Computed values

r2SCAN+SOC run on Ga4Pt2RhBa (R-3m, #166), (10-10) surface plane, 4.9 Å slab (remark: doubtful: it includes the strain energy of another functional's geometry) finished: surface energy γ = 1.11 J/m²
DFT-PBEsol run on ordered Cd0.75Zn0.25S0.25Te0.75 (R3m, #160), (11-20) surface plane, 8.8 Å slab finished: calculated minimum vertical band gap = 1.466 eV
DFT-PBEsol run on Zr2S (P-3m1), (11-20) surface, 7.0 Å film finished: surface energy γ = 1.83 J/m²
SevenNet-l3i5 (machine-learned potential) run on TiRb2F5 (Immm, #71), (100) surface plane, 10.0 Å slab (remark: doubtful) finished: surface energy γ = 0.30 J/m²
rVV10 run on alpha-Bi2Se3, bismuth-site vanadium, sublattice concentration 1/14 finished: energy of substitution = 0.04 eV
DFT-PBEsol run on MoW2Ta3 (P2/m, #10) finished: formation energy = -0.07 eV per atom
DFT-PBEsol run on ordered InTe0.4Se0.4S0.2 (R3m, #160), (11-20) surface plane, 6.2 Å slab finished: average nearest-neighbor distance = 2.775 Å, geometric slab thickness excluding atomic radii = 4.563 Å, minimum interatomic distance = 2.590 Å
DFT-HSE06 run on Fe4YGe2 (P42/mnm, #136), (100) surface plane, 7.1 Å slab (remark: doubtful) finished: E_vac − EF = 4.68 eV
MACE-MPA-0 (machine-learned potential) run on Pb6S2Te3Se (Cm, #8) finished: K0 = 36 GPa
DFT-r2SCAN run on NbAgSe3 (Cmcm, #63) finished: density of states N(E) averaged over approximately EF ± 0.4 eV = 0.122 states/eV per atom
DFT-HSE06 run on HfMoO4 (I41/amd), (110) surface, 7.0 Å film finished: electron affinity χ = 2.15 eV
DFT-HSE06 run on CuNi3Ti2 (P-3m1, #164), (11-20) surface plane, 8.3 Å slab (remark: doubtful: it includes the strain energy of another functional's geometry) finished: surface energy γ = 1.88 J/m²
DFT-PBEsol run on TlRbC2O6 (R-3, #148), neutral helium at an interstitial site, 40-atom supercell, referenced to the pure elements finished: E_form = 0.15 eV
DFT-HSE06 run on AgPdPt2Sc4 (R-3m, #166), neutral platinum-on-scandium antisite (14-fold site), 32-site supercell finished: density of states N(E) averaged over approximately EF ± 0.4 eV = 0.496 states/eV per atom
DFT-HSE06 run on Cs2KInBr4 (I4/mmm) finished: mass density = 3.485 g cm⁻³, average nearest-neighbor distance = 3.518 Å, lattice constant a = 7.062 Å, cell parameter along the c axis = 14.13 Å, average distance between K and its 6 nearest neighbours = 3.543 Å, average distance between Cs and its 6 nearest neighbours = 3.531 Å
r2SCAN+SOC run on ordered Ta1.5Nb1.5Mo (R-3m, #166) finished: V/N = 17.3 Å³/atom
DFT-HSE06 run on ZnCN2 (R-3m, #166) finished: conduction-band effective mass = 0.62 mₑ
DFT-HSE06 run on α-Pd3Nb, palladium-site silver (site 1 of 2), sublattice concentration 1/27 finished: density of states N(E) averaged over approximately EF ± 0.4 eV = 0.363 states/eV per atom
DFT-r2SCAN run on RhMgSr2O6 (R-3, #148), strontium-site europium, sublattice concentration 1/6 (remark: not the ground state; doubtful) finished: energy of substitution = -1.29 eV
PBEsol+DMFT run on L12 Co3V, (111) surface plane, 4.0 Å slab finished: largest long-lived d-shell local moment in the paramagnetic state = 0.434 μB, highest instantaneous on-site magnetic moment of the d electrons = 1.929 μB, effective mass enhancement = 1.706
DFT-PBEsol run on Na2TlFeO4 (P2/m), neutral O vacancy (6-fold site), 32-atom cell finished: total magnetic moment per cell = 0.000 μB, maximum local spin moment = 3.663 μB
r2SCAN+rVV10 run on Ni4CaGe6 (I-42m, #121), (001) surface plane, 8.7 Å slab finished: E_vac − EF = 4.58 eV
optB88-vdW run on ordered Cd0.5Hg0.5Se0.5Te0.5 (P2, #3), cadmium-site aluminum (next to 1 Se and 3 Te), sublattice concentration 1/6 finished: calculated highest occupied to lowest unoccupied eigenvalue gap = 0.000 eV
rev-vdW-DF2 run on ordered Sr2.5Ca0.5Zn2 (P4/mmm, #123), (110) surface plane, 10.9 Å slab finished: E_vac − EF = 2.75 eV
DFT-PBEsol run on Pb2SeTe (I41/amd), (100) surface, 9.4 Å film finished: ionization potential (IP) = 4.41 eV
r2SCAN+D3(BJ) run on KSnFI2 (P21/m) finished: reciprocal of the direction-averaged inverse hole effective mass = 1.102 mₑ
OFR2 run on Ca2Ni (Pnma), (010) surface, 9.9 Å film (remark: doubtful: it includes the strain energy of another functional's geometry) finished: surface energy γ = 0.80 J/m²
DFT-PBEsol run on Rh7ScCa2P3 (I-4m2, #119), neutral missing phosphorus atom (4-fold site), 26-atom supercell, referenced to the pure elements finished: E_form = 3.06 eV
DFT-r2SCAN run on NiPd2Co (Cmmm, #65) (remark: doubtful: the cell isn't fully relaxed) finished: density of states N(E) averaged over approximately EF ± 0.4 eV = 0.840 states/eV per atom, spin polarization ratio near the Fermi energy = -68.96 %, maximum local spin moment = 2.193 μB
HSE06+D3(BJ) run on Y2H2BrI3 (P3m1, #156), neutral argon at an interstitial site, 32-atom supercell, referenced to the pure elements (remark: doubtful: it includes the strain energy of another functional's geometry) finished: E_form = 1.51 eV
PBEsol+DMFT run on Nb3Te (Pm-3n, #223), niobium-site lithium, x_Li = 16.7% finished: largest long-lived d-shell local moment in the paramagnetic state = 0.109 μB, highest instantaneous on-site magnetic moment of the d electrons = 1.796 μB
r2SCAN+rVV10 run on Rh2Sc3 (P-3m1, #164), (0001) surface plane, 5.5 Å slab finished: E_vac − EF = 2.85 eV